DFT results

With HSEsol+SOC, we obtain for HfNb2C2 (Immm) a near-Fermi-level density of states (DOS, window half-width ≈ 0.2 eV) of 0.224 states/eV per atom.

With LDA+U, we obtain for PbMnBr2I2 (C2/m) a magnetic moment per atom of 0.83 Bohr magnetons per atom.

Calculations on Ga3AlAs2Sb2 (P3m1) (-3% (11-20) biaxial strain) with optPBE-vdW yield a volume per atom of 26.0 A^3/atom.

Calculations on MgCdHgMnO4 (Cm) with DFT (PBEsol) (remark: not the ground state) yield a near-Fermi-level density of states (DOS, window half-width ≈ 0.2 eV) of 0.292 states/eV per atom, a spin polarization P close to the Fermi level of 57.94 % and a largest on-site spin moment of 3.469 μB.